DFT results

Cs2MgPbS4 (I-42m, tetragonal) was studied in r2SCAN+SOC, where its volume equals 30.8 Å³/atom.
Within HSE, YTlSSe (P-6m2, hexagonal) (-2.4% [0001] uniaxial strain) is found to have a volume of 27.4 Å³/atom.
Within LDA, KInC2O6 (R-3, rhombohedral) (biaxial ε_∥ = +1.6%, (0001) plane) is found to have a volume of 12.6 Å³/atom.
ordered AlP0.5Sb0.5 (P-4m2, tetragonal) (biaxial ε_∥ = -2%, (110) plane) was studied in PBEsol on HSE06 bands with spin–orbit coupling, where its electron mobility at 300 K (mean over directions) equals 891.0 cm²/(V s), its electron mobility at 300 K (in the strained plane, on average) equals 879.7 cm²/(V s), its electron mobility at 300 K (normal to the strained plane) equals 913.5 cm²/(V s), its hole mobility at 300 K (mean over directions) equals 796.1 cm²/(V s) and its hole mobility at 300 K (normal to the strained plane) equals 791.0 cm²/(V s).